DFT results

Crystal & Symmetry & Case & Theory & Remark & Result \\
\hline
bare Ru(0001) & - & (cyclopentadienyl)tris(dimethylamido)hafnium adsorbed on a full inhibitor layer of butanethiol (bound by BuSH → C4H9S* + ½ H2; 5.7 per nm²), 1.57 nm² cell & optB88-vdW//r²SCAN+rVV10 & not checked against measurements & molecular adsorption energy (negative if bound) -0.90 eV \\
amorphous SiO2 with 4.1 OH/nm² & - & reaction O-H* + Ru(EtCp)(dmpd) → O-Ru(EtCp)* + Hdmpd (Ru(EtCp)(dmpd) = (2,4-dimethylpentadienyl)(ethylcyclopentadienyl)ruthenium) at a full inhibitor layer of bis(dimethylamino)dimethylsilane (bound by SiMe2(NMe2)2 + H* → SiC4H12N* + C2H7N; 2.1 per nm²), 1.45 nm² slab cell, gas phase at 10 Pa & transition-state theory on optB88-vdW//r²SCAN+rVV10 & not checked against measurements; one patch of a glass that a learned potential made; the slab has a lower form; with estimated vibrations & Arrhenius activation energy of the reaction from the adsorbed state (250 °C) 1.22 eV; log10 of the rate constant of the reaction from the adsorbed state in s⁻¹ (250 °C) 1.7; log10 of the reverse rate constant in s⁻¹ (250 °C) 11.1; Arrhenius activation energy of desorption of the gaseous product (250 °C) 1.47 eV; log10 of the rate constant of desorption of the gaseous product in s⁻¹ (250 °C) 5.5; log10 of the reaction probability per collision (250 °C) -13.3 \\
Si(001)-(2×1) surface terminated with hydrogen except at the reaction site & - & band of the twist of BH2 bonded to two Si (mixed with the wag of H bonded to B and Si; one mode per cell) at the reacting site after the step B2H6(g) → BH3* + BH3(g) (at the two atoms of one dimer (bare Si and bare Si)), simulation cell of 2.4 nm² & PBEsol & not checked against measurements; the product may have lower forms & infrared intensity (per cell, field normal to the surface) 0.0 km/mol \\
gas-phase reaction SiH3Br → SiH2Br + H & - & - & a collision-limit estimate on ωB97M-V//PBE0-D3(BJ) & not checked against measurements & log10 of an upper bound on the high-pressure rate constant in s⁻¹ (200 °C) -25.0; log10 of an upper bound on the high-pressure rate constant in s⁻¹ (300 °C) -17.6; log10 of an upper bound on the high-pressure rate constant in s⁻¹ (400 °C) -12.4 \\
Na2Tl intermetallic & C2221, No. 20 & r2SCAN cell and atomic positions, with b > c > a & PBEsol & - & mean Fermi velocity 3.22 ×10⁵ m/s \\
InGaZnO4 in the amorphous phase & - & O atom (bonded to 1 In, 1 Ga and 1 Zn; 2.70 Å from the defect) at an O vacancy holding one H (charge +1; as H on metal; the missing O was bonded to 1 In, 2 Ga and 1 Zn; nearest metals Ga at 1.8 Å, Zn at 2.1 Å, In at 2.3 Å, Ga at 2.3 Å and Ga at 3.4 Å) & r2SCAN & not checked against measurements; a learned potential made the glass; without the cell's charged background, about 0.2 eV higher per unit of positive charge; with the core hole its sign may differ & initial-state O 1s binding-energy shift (relative to its element's mean in the defect-free film) -0.26 eV; initial-state O 1s binding-energy shift (relative to the same atom without the defect) -0.12 eV \\
I in place of one Ti atom 2.8 Å below the Si/Ti-terminated C54-TiSi2(131) surface & - & axes a < b < c, I relaxes off the site & r²SCAN+rVV10 on rescaled rev-vdW-DF2 geometries & the same calculation in rev-vdW-DF2 missed its lab check on pure metals; a host atom moved far off its site; metastable, as a structure with a displaced host atom lies over 1 eV lower; reference state: metastable, as a structure with a displaced host atom lies lower & segregation energy (from the like site 4.6 Å deep, negative if this site is favored) -0.60 eV \\
glassy AlF3 & - & reaction AlBr* + F* + HBr(g) → AlBr2* + HF(g) at a top Al atom (originally bonded to 5 F), cell area 1.39 nm² & ωB97M-V//r²SCAN+rVV10 & not checked against measurements; one site of one small amorphous model & reaction energy of the ligand's uptake 0.47 eV \\
cross-layer P_SV_S complex in suspended monolayer 2H-MoS2 & - & - & rev-vdW-DF2 & a lower bound, as the guest's own compounds aren't counted; not checked against measurements & formation energy when neutral (Mo-rich, with P from black P) 2.03 eV; formation energy when neutral (S-rich, with P from black P) 4.70 eV \\
amorphous HfO2 with 6.7 OH per nm² & - & reaction HfCl4 → HfCl3* + Cl* at a full inhibitor layer of 2,2,6,6-tetramethyl-3,5-heptanedione (enol) (bound by Hthd + OH* → C11H19O2* + H2O; 1.7 per nm²), 1.19 nm² cell, gas at 10 Pa & transition-state theory on optB88-vdW//r²SCAN+rVV10 & not checked against measurements; from a constrained structure, not a true saddle; one patch of a glass that a learned potential made; the top may be a constrained point on the way into the layer; with estimated vibrations & log10 of the rate constant of the reaction from the adsorbed state in s⁻¹ (250 °C) -1.7 \\
Ca/Ta co-substituted GaN in the layered hexagonal phase, kept flat, with cation-site fractions of 8.33% and 4.17%, respectively & - & cell and ions relaxed to zero stress, single Ga42Ca4Ta2N48 SQS cell & r²SCAN+rVV10 & not checked against measurements & lattice constant a 3.375 Å; lattice constant c 4.674 Å \\
the reaction Ir(Me-amd)(CO)2* → Ir(CH3NC(CH3)NCH2)(CO)2* + H* on Ir(111) & - & Me-amd: N,N'-dimethylacetamidinate & optB88-vdW//rev-vdW-DF2 & this method puts whole depositions too far uphill & reaction energy (each species adsorbed separately) -0.21 eV \\
tetragonal HfO2 in P42/nmc with non-compensating O vacancies at 3.12% of the O sites & - & epitaxially constrained to the polar phase's 0% biaxially strained (111) plane, in its own most stable orientation, Hf32O62 cell & r²SCAN+rVV10 & - & effective coordination number of Hf 6.4; mean bond length of Hf 2.133 Å; effective coordination number of O 3.3; mean bond length of O 2.133 Å \\
amorphous multicomponent oxide with In, Ga and Zn cations in a mole ratio of 1:1:2 & - & O vacancy (charge +1; the missing O was bonded to 1 In and 2 Zn; nearest metals Zn at 1.7 Å, Zn at 2.2 Å, In at 2.2 Å, Zn at 2.8 Å and In at 3.2 Å) & HSE06 on r²SCAN geometries & not checked against measurements; a learned potential made the glass; it may ionize in a larger cell; this form is never the stable one in HSE06 & standard deviation of the whole ESR pattern from In, Ga and H hyperfine splittings 84.4 mT; standard deviation of the whole ESR pattern from In, Ga and H hyperfine splittings (without the nucleus that adds most) 21.1 mT; participation ratio of the spin (as a share of a cell of about 160 atoms) 0.079 \\
gaseous [NiCl2]2 & - & - & ωB97M(2)//PBE0-D3(BJ) & a ground state's spin is unsure & energy of the quintet relative to the singlet 2.3 kJ/mol \\
a free-standing (100) film of 6 cation layers cut from θ (C2/m) Al2O3 & - & indexed on a 11.8 × 2.9 × 5.6 Å cell, in-plane lattice relaxed, with areas as cut, bare & r²SCAN+rVV10 & not checked against measurements & mean bond length of O bound to 3 cations (at the surface) 1.86 Å; mean Bader charge of O bound to 3 cations (at the surface) -1.66 e \\
S substituting for Co at the coincidence interface of B20 CoSi(001) with Ru(0001) & - & 0.96 nm² of interface per solute atom, supercell with 5:15 surface cells, rotation angle 11.6°, in-plane strains in Ru of 2.5% and -1.4% & r2SCAN & this method missed its lab check; an idealized interface, with no sites tried inside the Ru; the host has moments that may be an artifact; the interface was relaxed in a higher electronic state; the conductor would break within itself first & Rice-Wang change in the work of separation per solute atom (negative if embrittling) (solute on the CoSi fracture surface) -1.82 eV; change in the work of separation per area (solute on the CoSi fracture surface) -0.30 J/m² \\
B3 aluminum arsenide & - & Ag substituting for Al & HSE06 & may be too deep & emission width at 300 K (electron capture at charge -1) 0.24 eV \\
outward diffusion of C at the Si-terminated Mo3Si(110) surface & - & 1.5 C atoms/nm², from its most stable site up to 2.15 Å deep to that on the surface & r²SCAN+rVV10 on rescaled rev-vdW-DF2 geometries & not checked against measurements & overall barrier (without zero-point energy) 0.61 eV \\
adsorbed HfBr4 on clean TiN(100) & - & undissociated, 0.86 molecules/nm² & r²SCAN+rVV10 & this method missed its lab check & adsorption energy (negative if bound) -3.75 eV \\
LaRh2B2C & I4/mmm, No. 139 & r2SCAN-optimized geometry & r²SCAN+SOC + Boltzmann transport with a constant mean free path & not checked against measurements & transverse orbital magnetoresistance Δρ/ρ (averaged over three axes, with field times mean free path at 100 T nm) 0.83 %; transverse orbital magnetoresistance Δρ/ρ (averaged over three axes, with field times mean free path at 1000 T nm) 27 %; longitudinal orbital magnetoresistance Δρ/ρ (averaged over three axes, with field times mean free path at 100 T nm) 0.17 %; longitudinal orbital magnetoresistance Δρ/ρ (averaged over three axes, with field times mean free path at 1000 T nm) 6.7 % \\
a stack of nitrided SiO2 on the polar faces of 4H-SiC & - & interface 1, the Si face, (0001), of 4H-SiC against nitrided SiO2 & HISS & one small model of the interface; the same calculation in HSE06 missed its lab check & valence band offset (VBM of 4H-SiC less that of amorphous SiO2) 2.94 eV; conduction band offset (CBM of amorphous SiO2 less that of 4H-SiC) 1.93 eV \\
the gas-phase protolysis Al(CH3)3 + N2H4 → Al(NH2NH)(CH3)2 + CH4 & - & - & PW6B95-D3(BJ)//ωB97X-D3(BJ) & the same calculation in ωB97M-V missed its lab check on activation energies & activation enthalpy at 298 K (from separated reactants, singlet path) 15.8 kJ/mol \\
Hf3Te2 (hafnium telluride) & I4/mmm, No. 139 & r2SCAN-optimized geometry & HSE06 + Boltzmann transport with a constant mean free path & not checked against measurements; without dispersion, so weakly bound layers or chains may lie too far apart & transverse orbital magnetoresistance Δρ/ρ (averaged over three axes, with field times mean free path at 100 T nm) 0.96 %; transverse orbital magnetoresistance Δρ/ρ (averaged over three axes, with field times mean free path at 1000 T nm) 38 %; longitudinal orbital magnetoresistance Δρ/ρ (averaged over three axes, with field times mean free path at 100 T nm) 0.28 %; longitudinal orbital magnetoresistance Δρ/ρ (averaged over three axes, with field times mean free path at 1000 T nm) 12 % \\
free-standing (100) slab of tetragonal (P42/nmc) Hf0.5Zr0.5O2 with 8 cation layers & - & indexing cell 3.6 × 3.6 × 5.2 Å, alternate-plane Hf/Zr order, substitution per face: 3 NH for O per 37 Å² & r²SCAN+rVV10 & not checked against measurements; it may have no barrier to the lower form; only metastable & spacing between cation layers 1 and 2 (counted from the surface, mean of both faces) 1.524 Å; spacing between cation layers 2 and 3 (counted from the surface, mean of both faces) 1.883 Å; spacing between cation layers 3 and 4 (counted from the surface, mean of both faces) 1.797 Å; spacing between cation layers 4 and 5 (counted from the surface, mean of both faces) 1.785 Å \\
the gas-phase dissociative electron attachment e⁻ + GeF3I → GeF3 + I⁻ & - & - & CCSD(T)//ωB97X-D3(BJ) & not checked against measurements & thermochemical threshold energy at 0 K -0.16 eV \\
V_O near the m-HfO2(001)/a-SiO2 interface & - & site 1.5 Å inside monoclinic HfO2, counted from interface 1, coordinated to 3 Hf & HSE06 & one site in one model & net spin moment (charge state +1) 1 μB; shortest distance across the vacancy, Hf-Hf (charge state +1) 3.50 Å; largest Hirshfeld spin of one atom, on Hf (charge state +1) 0.35 μB \\
gaseous RuCl3(NH2) & - & name: amidotrichlororuthenium & ωB97X-D3(BJ) & - & zero-point energy 0.838 eV; lowest harmonic wavenumber 105 cm-1; highest harmonic wavenumber 3645 cm-1 \\
gas-phase reaction InMe2(SMe) → InMe2 + SMe & - & - & a collision-limit estimate on PBE0-D3(BJ) & not checked against measurements & log10 of an upper bound on the high-pressure rate constant in s⁻¹ (200 °C) -14.6; log10 of an upper bound on the high-pressure rate constant in s⁻¹ (300 °C) -8.8; log10 of an upper bound on the high-pressure rate constant in s⁻¹ (400 °C) -4.8 \\
Zn-doped rocksalt GaN with 6.25% cation substitution and charge-compensating vacancies on 2.08% of the nitrogen sites & - & cell and ions relaxed to zero stress, single Ga45Zn3N47 SQS cell & r²SCAN+rVV10 & not checked against measurements & lattice constant a 4.222 Å \\
dissociative attachment process e + SnFCl2 → F⁻ + SnCl2 in the gas phase & - & - & PBE0-D3(BJ)//ωB97X-D3(BJ) & not checked against measurements & thermochemical threshold energy at 0 K -0.38 eV \\
missing oxygen atom in amorphous Ga-Zn oxide with an Ga-to-Zn atomic ratio of 1:1 & - & model 8 (162 atoms/cell) & HSE06 (relaxed in HSE06) + transition-state theory with r²SCAN prefactors & a learned potential made the glass; not checked against measurements & activation energy of the defect's diffusivity (charge +2, 100 to 400 °C) 2.27 eV; log10 of the diffusivity's Arrhenius prefactor in cm²/s (charge +2, 100 to 400 °C) 0.3 \\